We ran OFR2 on orthorhombic LaYRhPd (Amm2, no. 38) (at the lattice parameters of LaYRhNi) and found that its theoretical E<sub>g</sub> is 0.00 eV.
We ran GW (G0W0 from r²SCAN) on HP3-silicon disulfide ((001)-plane biaxial strain: -0.8%) and found that its theoretical E<sub>g</sub> is 4.65 eV.
When orthorhombic SnZn<sub>4</sub>S<sub>5</sub> (Imm2, no. 44) (at the lattice parameters of SnZn<sub>4</sub>Se<sub>5</sub>) is calculated with DD-RSH-CAM+SOC (remark: doubtful: the cells may differ in a second way, such as a distortion that only some of them made, so their differences needn't come from the stated change), the theoretical E<sub>g</sub> is 2.69 eV.
When Cu₈NbTaTi₂ (C2/m) (-2% biaxial strain in the (010) plane) is calculated with DFT-LDA, the theoretical E<sub>g</sub> is 0.00 eV.
When monoclinic Cs<sub>2</sub>Cu<sub>2</sub>TeSe (Pm, no. 6) is calculated with MS-B86bl, the theoretical E<sub>g</sub> is 1.77 eV.
When tetragonal Sc<sub>3</sub>GaN<sub>4</sub> (I4/mmm, no. 139) is calculated with HSE, the theoretical E<sub>g</sub> is 1.62 eV.
When rhombohedral V<sub>2</sub>W<sub>3</sub> (R-3m, no. 166) is calculated with DFT-LDA, the theoretical E<sub>g</sub> is 0.00 eV.
When L21 TiCo<sub>2</sub>Al is calculated with TASK (remark: doubtful), the theoretical E<sub>g</sub> is 0.00 eV.
We ran DD-PBE0 on orthorhombic MgZn<sub>2</sub>Te<sub>3</sub> (Pmn2<sub>1</sub>, no. 31) and found that its theoretical E<sub>g</sub> is 2.42 eV.
When In2Al3PAs4 (I-4m2) (at 2 GPa) is calculated with PBEsol+D3(BJ), the theoretical E<sub>g</sub> is 1.08 eV.
When cubic CaMg<sub>3</sub>Te<sub>4</sub> (Pm-3m, no. 221) is calculated with revM06, the theoretical E<sub>g</sub> is 2.33 eV.
When tetragonal Cs<sub>2</sub>CdZrO<sub>4</sub> (I-4, no. 82) is calculated with r²SCAN, the theoretical E<sub>g</sub> is 3.53 eV.
When PtZn2Si (P63/mmc) (on the lattice of PtZn2Al) is calculated with r²SCAN, the theoretical E<sub>g</sub> is 0.00 eV.
We ran DFT-LDA on rhombohedral Pb<sub>3</sub>CdSe<sub>2</sub>Te<sub>2</sub> (R3m, no. 160) and found that its theoretical E<sub>g</sub> is 0.36 eV.
We ran optB88-vdW on hexagonal WTi<sub>5</sub>C<sub>6</sub> (P-6m2, no. 187) and found that its theoretical E<sub>g</sub> is 0.00 eV.
We ran r²SCAN-L on rhombohedral AlB (R-3m, no. 166) and found that its theoretical E<sub>g</sub> is 0.00 eV.
When tetragonal CaAgGa<sub>3</sub> (I-4m2, no. 119) is calculated with vdW-DF3-opt1, the theoretical E<sub>g</sub> is 0.00 eV.
We ran HSE on rhombohedral Cs<sub>2</sub>Rb<sub>2</sub>BeAs<sub>2</sub> (R-3m, no. 166) and found that its theoretical E<sub>g</sub> is 1.31 eV.
When triclinic Bi<sub>2</sub>In<sub>2</sub>S<sub>5</sub>O (P1, no. 1) ((010)-plane biaxial strain: -2.25%, cell clamped out of plane) is calculated with DD-PBE0, the theoretical E<sub>g</sub> is 1.88 eV.
When Li3AlGa2O6 (P-31m) is calculated with GW (G0W0 from r²SCAN), the theoretical E<sub>g</sub> is 7.11 eV.
When triclinic YPSe<sub>4</sub> (P-1, no. 2) is calculated with rVV10, the theoretical E<sub>g</sub> is 0.87 eV.
When rhombohedral TiNbC<sub>2</sub> (R3m, no. 160) is calculated with GGA-PBEsol, the theoretical E<sub>g</sub> is 0.00 eV.
We ran HISS on rhombohedral PtS (platinum(II) sulfide) (R3m, no. 160) and found that its theoretical E<sub>g</sub> is 0.00 eV. In experiments on PtS (P42/mmc), the band gap is 0.64 eV (thermal gap).
When NiAs-type titanium monosulfide ([11-20], [1-100] shear strain component = +4.5%) is calculated with DFT-LDA, the theoretical E<sub>g</sub> is 0.00 eV.